Calculated properties

We ran LDA+U on the Ir(Mo) defect (site 2 of 2) in α-NiMoO4 (C2/m, No. 12) (site fraction 1/4) (remark: doubtful: the moment doesn't fit the electron count, so bands are partly filled on this k-mesh) and found that its net μ_spin per cell is 7.662 μ_B and its largest on-site spin moment is 1.666 μ_B.